DFT results

## zinc-blende GaAs (space group F-43m), Sb on Ga's site, in its lowest form at each charge
HSE06 results
defect level E(+2/+1) − E$_v$, hydrostatic strain with ΔV/V₀ = -1.5%: 0.770 eV
defect level E(+2/+1) − E$_v$, hydrostatic strain with ΔV/V₀ = +1.5%: 0.742 eV
(+2/+1) charge transition level above the VBM at -2% biaxial strain in the (001) plane: 0.687 eV
(+2/+1) charge transition level above the VBM at +2% biaxial strain in the (001) plane: 0.589 eV
defect level E(+2/+1) − E$_v$, uniaxially stressed along [110] to -1% strain: 0.696 eV
defect level E(+2/+1) − E$_v$, uniaxially stressed along [110] to +1% strain: 0.709 eV

## 4H-carborundum, magnesium–scandium defect pair (Mg$_\text{Si}$–Sc$_\text{Si}$), ground-state structure at each charge state q
HSE06 results
remark: the spin is unsure; its two charges lie on unlike sites or axes; not checked against measurements
defect level E(+1/0) − E$_v$, hydrostatic strain with ΔV/V₀ = -1.5%: 0.162 eV
defect level E(+1/0) − E$_v$, hydrostatic strain with ΔV/V₀ = +1.5%: 0.157 eV
(+1/0) charge transition level above the VBM at -2% biaxial strain in the (001) plane: 0.002 eV
(+1/0) charge transition level above the VBM at +2% biaxial strain in the (001) plane: 0.110 eV
Fermi level above E$_V$ at which the stable charge state changes between +1 and 0, for the lowest-energy defect orientation at -1% strain under uniaxial stress along [100]: 0.084 eV
Fermi level above E$_V$ at which the stable charge state changes between +1 and 0, for the lowest-energy defect orientation at +1% strain under uniaxial stress along [100]: 0.133 eV